CdCO (I212121), +2% biaxial strain in the (001) plane by DFT-PBE → volume 18.2 Å³ per atom
Sc4TiN4P (Cm) by MACE-MPA-0 (machine-learned potential) → volume 12.3 Å³ per atom
ordered Ta0.25Nb0.75C (P-6m2) by PET-OMAD-S (machine-learned potential) → lowest optical phonon at the zone centre (negative if imaginary) 124.9 cm⁻¹
In2GaP3 (P3m1) by DFT-PBEsol → volume 24.1 Å³ per atom
GaAl2BN4 (Pmm2) by DFT (r2SCAN) → hole mass (harmonic mean over directions) 0.713 m_e
TiVSi (R3m) by PET-OMat-S (machine-learned potential) → elastic constant C11 128.8 GPa, elastic constant C12 140.1 GPa, elastic constant C13 103.9 GPa, elastic constant C33 187.9 GPa, elastic constant C44 9.56 GPa
LaTi2TaO8 (I-4m2) by DFT-PBEsol → energy of formation -3.06 eV per atom
In2SbAsSe3Te3, isolated sheet by DFT-PBEsol → ionization potential 5.42 eV
CoNiCu2 (Pmm2) by DFT-PBEsol → density of states within about 0.2 eV of the Fermi level 0.911 states/eV per atom, spin polarisation near the Fermi level -54.92 %, largest spin moment on one atom 1.662 μB
AsB3O6 (C2) by DFT (LDA) (remark: without LO-TO splitting) → top optical phonon 1499 cm⁻¹
ordered In0.5Ga0.5N (P3m1), -3% biaxial strain in the (11-20) plane by PET-OMAD-S (machine-learned potential) → volume 13.0 Å³ per atom
LaPb2TaO6 (Amm2) by r²SCAN+rVV10 → energy of formation -2.47 eV per atom